| crystal | space group | system | theory | remark | result | experimental value |
|---|---|---|---|---|---|---|
| Al5As3GaP3 | Pm | neutral phosphorus-on-arsenic antisite (site 2 of 3), 24-atom cell | PBEsol+D3(BJ) | - | calculated widest gap near the Fermi level 1.325 eV; calculated gap between filled and empty levels 1.325 eV | - |
| FO4VZr | C2/m | neutral zirconium-on-vanadium antisite, 28-atom cell | hybrid DFT (HSE06) | doubtful | calculated widest gap near the Fermi level 2.256 eV | - |
| indium yttrium aluminum nitride (InYAl2N4) | P3m1 | oxygen replacing nitrogen (next to 3 In and 1 Y), under +3% of biaxial strain in the (0001) plane (on the ordered crystal's own axes), 25% O | hybrid DFT (HSE06) | - | calculated widest gap near the Fermi level 0.612 eV; calculated gap between filled and empty levels 0.000 eV | - |
| cotunnite-type CaH2 | Pnma | neutral He interstitial, 24-atom cell | HSE06@PBE | - | calculated widest gap near the Fermi level 4.127 eV; calculated gap between filled and empty levels 4.127 eV | - |
| orthorhombic EuI2 | Pbca | bromine replacing iodine (3-fold site), 1 in 16 | HISS | - | calculated widest gap near the Fermi level 4.005 eV; calculated gap between filled and empty levels 4.005 eV; net spin moment of the cell 56 μB; largest spin moment on one atom 6.983 μB | - |
| Ga4S2SeTe | - | nanosheet | AM05 | - | calculated widest gap near the Fermi level 1.633 eV; calculated gap between filled and empty levels 1.633 eV | - |
| At6Cs2Po | Fm-3m | - | r2SCAN+D3(BJ) | - | calculated widest gap near the Fermi level 1.137 eV; calculated gap between filled and empty levels 1.137 eV | - |
| rubidium potassium copper antimonide (RbK4CuSb2) | R-3m | - | DFT (r2SCAN) | - | calculated widest gap near the Fermi level 1.277 eV; calculated gap between filled and empty levels 1.277 eV | - |
| S | P3_221 | substitutional lead atom, 1 in 54 | M08-SO | - | calculated widest gap near the Fermi level 4.970 eV; calculated gap between filled and empty levels 4.970 eV | undoped S (Fddd): band gap = 2.6 eV (300 K) |
| WMo3Se6Te2 | Cm | P substituting for Se (site 6 of 6), 1 in 12 | HSE06+D3(BJ) | - | calculated widest gap near the Fermi level 0.380 eV; calculated gap between filled and empty levels 0.000 eV | - |
| yttrium scandium indium nitride (YSc4In3N8) | P2/m | phosphorus replacing nitrogen (next to 4 In and 2 Sc), 1 in 16 | hybrid DFT (HSE06) | - | calculated widest gap near the Fermi level 1.636 eV; calculated gap between filled and empty levels 1.636 eV | - |
| sodium strontium ruthenium oxide (NaSr2RuO6) | P2_1/c | neutral ruthenium vacancy, 40-atom cell | r2SCAN+rVV10 | - | calculated widest gap near the Fermi level 0.227 eV; calculated gap between filled and empty levels 0.000 eV | - |
| cadmium mercury zinc selenide (CdHg2Zn3Se6) | Pmm2 | neutral selenium vacancy (site 4 of 6), 24-atom cell | hybrid DFT (HSE06) | - | calculated widest gap near the Fermi level 1.306 eV; calculated gap between filled and empty levels 1.306 eV | - |
| ordered ZnS0.6Te0.4 | Cm | neutral tellurium vacancy (site 2 of 2), 30-atom cell | HISS | - | calculated widest gap near the Fermi level 2.021 eV; calculated gap between filled and empty levels 2.021 eV | - |
| ilmenite-type NiO3Ti | - | hafnium replacing titanium, 1 in 8 | hybrid DFT (HSE06) | not the ground state | calculated widest gap near the Fermi level 4.094 eV; calculated gap between filled and empty levels 4.094 eV; net spin moment of the cell 16 μB; largest spin moment on one atom 1.742 μB | - |
| spinel GeMg2O4 | - | - | DFT (LDA) | - | calculated widest gap near the Fermi level 3.334 eV; calculated gap between filled and empty levels 3.334 eV | GeMg2O4 (spinel, Fd-3m): optical gap = 5.1 eV (film, spectroscopic ellipsometry) |